{"compound": "PbBiInCl6", "space_group": "#163", "method": "r2SCAN+rVV10", "theoretical SOC-corrected minimum direct gap [eV]": 1.64}